Calculated properties

ZnCd3Te2Se2 in C2 was studied in r2SCAN meta-GGA, where its cell volume per atom equals 30 Å³ per atom.

ScMg2CuS4 in P4/mmm was studied in r2SCAN meta-GGA, where its cell volume per atom equals 17 Å³ per atom.

ZnMgBaP2 in P3m1 was studied in HSE06 hybrid DFT, where its computed Eg (direct) equals 1.89 eV, its volumetric mass density equals 4.07 g/cm3 and its energy relative to competing phases equals 16 meV per atom.

Within r2SCAN meta-GGA, Cs2VO6As in P21/m is found to have a compression modulus of 25 GPa.

Within PBEsol+U+V, spinel CdCr2O4 in Fd-3m (element: Cr) is found to have a mean U_LR of 6.51 eV, a linear-response inter-site V averaged over the ligands of 1.04 eV and a fraction of d character at the top of the valence band in PBEsol+U+V of 19 %.

Within GGA-PBE, OsBaO3 in R-3m is found to have a formation enthalpy of -1.7 eV atom⁻¹.

Sr4GeAs4 in P-43n was studied in r2SCAN meta-GGA, where its volumetric mass density equals 4.53 g/cm3, its energy relative to competing phases equals -33 meV per atom and its atomisation energy per atom equals 3.69 eV atom⁻¹.

SnAu2La in Fm-3m was studied in r2SCAN meta-GGA, where its cell volume per atom equals 24 Å³ per atom.

Within r2SCAN with spin-orbit coupling in second variation, FeRbF4 in P4/mmm is found to have an orbital magnetic moment of the most magnetic atom (r2SCAN) of 0.009 Bohr magnetons.

Within GGA-PBE, the (100) surface plane of NaCl-type YS is found to have an electron work function of 2.4 eV.

vacancy-ordered double perovskite Cs2TeBr6 was studied in r2SCAN meta-GGA, where its magnetization M equals 0.0 Bohr magnetons per atom.

Within r2SCAN+U, MnLiF4 in P21/c (remark: the magnetic order is undecided) is found to have a largest atom-resolved magnetic moment of 3.28 Bohr magnetons, a magnetisation μ0M of 0.71 T and a min(E_non-FM) − EFM of 0.0 meV per magnetic atom.